DFT results

Q: What does r2SCAN50 give for Al3GaP2As2 (Pmm2, no. 25) (at 3 GPa)?
A: The computed lowest direct band-gap energy E_dir is 4.127 eV.

Task: estimate the PBEsol result for Fe2Nb5Ta (I4/mmm, no. 139).
Answer: elastic tensor component C13 144.2 GPa, elastic tensor component C33 294.4 GPa, elastic tensor component C44 56.71 GPa, highest spin magnetic moment among all atomic sites 1.045 Bohr magnetons, ν_H 0.361 and polycrystalline longitudinal sound velocity 5.306 km/s

Task: estimate the PBEsol result for RuRhP (F-43m).
Answer: mean atomic volume 13.8 Å³/atom

Q: What does r2SCAN give for Ga3CuIn2O6 (C2/m, no. 12) (+3% biaxial strain in the (001) plane, other dimensions held)?
A: The average nearest-neighbour interatomic distance is 2.031 Å, the minimum first-shell distance around O is 1.972 Å and the distance from O to its farthest first-shell neighbor is 2.255 Å.

Q: What does HSE06 give for AlPdBaSi2 (I4mm, no. 107)?
A: The lowest optical phonon frequency at Γ (imaginary shown as negative) is 82.36 cm⁻¹.

Q: What does PBEsol give for B5AlP4As2 (P3m1, no. 156)?
A: The E_form is -0.11 eV/atom.

Q: What does PET-MAD-S 1.6 (machine-learned potential) give for Ca3Cu2 (P-3m1)?
A: The lowest optical phonon frequency at Γ (imaginary shown as negative) is 75.78 cm⁻¹.

Task: estimate the PET-OMat-S (machine-learned potential) result for InAl2Co3Ir3Sc3 (Imm2, no. 44).
Answer: mean atomic volume 15.0 Å³/atom

Q: What does HSE06 give for Zn3Si (P63/mmc, no. 194)?
A: The lowest optical phonon frequency at Γ (imaginary shown as negative) is -48.57 cm⁻¹.

Q: What does r2SCAN give for CaPN (P21/m, no. 11)?
A: The compression modulus is 78 GPa.

Task: estimate the PET-OMAD-S (machine-learned potential) result for Sb4AlNAs4 (I-4) (-0.5% uniaxial strain along [110]) (remark: doubtful: the cells may differ in a second way, such as a distortion that only some of them made, so their differences needn't come from the stated change).
Answer: mean atomic volume 23.8 Å³/atom

Q: What does OFR2 give for NiCu2Co (C2/m, no. 12)?
A: The net magnetization is 0.47 μ_B/atom.